Simulation summary

| Formula | Space group | System | Method | Result |
|---|---|---|---|---|
| Y6CP2S3 | C2/m, #12 | - | SG4 | density of states within about 0.4 eV of the Fermi level 0.245 states/eV per atom |
| Ge5Si10C | P3m1, #156 | +1% (0001) biaxial strain | rMS-RPBEl | density of states within about 0.4 eV of the Fermi level 0.054 states/eV per atom |
| PbSi5Ge6 | P3m1, #156 | under an applied pressure of 1.5 GPa | BEEF-vdW | density of states within about 0.4 eV of the Fermi level 0.172 states/eV per atom |
| TlTeS | P21/c, #14 | - | DFT-PBEsol | density of states within about 0.4 eV of the Fermi level 0.324 states/eV per atom |
| ZrTa5B6 | C2/m, #12 | (001) plane strained biaxially by +2%, remaining dimensions unchanged | DFT-PBEsol | density of states within about 0.4 eV of the Fermi level 0.218 states/eV per atom; energy relative to the unstrained cell 17.25 meV/atom; mean in-plane stress, positive in tension 11.05 GPa |
| Ba3CaRu2Se9 | P-3m1, #164 | - | DFT (LDA) | density of states within about 0.4 eV of the Fermi level 0.857 states/eV per atom |
| USSe | Pnma | +1% uniaxial strain along [100] | PBEsol+SOC | density of states within about 0.4 eV of the Fermi level 1.672 states/eV per atom; largest spin moment on one atom 1.568 μB; largest orbital moment on one atom, in size 2.373 μB |
| Zr5Ga6 | Cmmm, #65 | - | DFT (r2SCAN) | density of states within about 0.4 eV of the Fermi level 0.507 states/eV per atom |
| Ti7Ge4 | R-3m, #166 | - | DFT-PBEsol | density of states within about 0.4 eV of the Fermi level 0.951 states/eV per atom |
| Ti3ZrBi2P2 | P3m1, #156 | ordering with P3m1 symmetry, 27% of pairs unlike | WC | density of states within about 0.4 eV of the Fermi level 0.529 states/eV per atom |
| PdCrO4 | Cmmm | spins up-up-down | rMS-RPBEl | density of states within about 0.4 eV of the Fermi level 0.249 states/eV per atom; spin polarisation near the Fermi level 30.44 %; largest spin moment on one atom 1.827 μB |
| Zr3RuZn2 | I4/mmm, #139 | ordering with I4/mmm symmetry, 67% of pairs unlike | DFT-PBEsol | density of states within about 0.4 eV of the Fermi level 0.632 states/eV per atom; shear modulus (Hill average) 40.41 GPa; Young's modulus (Hill average) 110.5 GPa; highest zone-centre vibration of the computed cell 236.3 cm⁻¹; energy relative to the P4/mmm order 50.07 meV/atom; Poisson's ratio (Hill average) 0.368 |
| HfZr2TiTe8 | P2/m, #10 | under an applied pressure of 4 GPa | DFT (r2SCAN) | density of states within about 0.4 eV of the Fermi level 0.318 states/eV per atom |
| Hf2ZrScNb4 | Cmm2 | Cmm2 order with 0% unlike pairs | hybrid DFT (HSE06) | density of states within about 0.4 eV of the Fermi level 1.131 states/eV per atom |
| CrRh2Pb | I4/mmm, #139 | (001) plane strained biaxially by +2%, remaining dimensions unchanged | DFT (r2SCAN) | density of states within about 0.4 eV of the Fermi level 0.607 states/eV per atom; largest spin moment on one atom 3.478 μB; energy relative to the unstrained cell 12.83 meV/atom; mean in-plane stress, positive in tension 6.244 GPa |
| Fe8Co3Pt2Ni3 | Amm2, #38 | -0.8% (100) biaxial strain | DFT-PBEsol | density of states within about 0.4 eV of the Fermi level 1.046 states/eV per atom; spin polarisation near the Fermi level -33.16 %; largest spin moment on one atom 2.658 μB; energy relative to the unstrained cell 1.583 meV/atom; mean in-plane stress, positive in tension -3.008 GPa |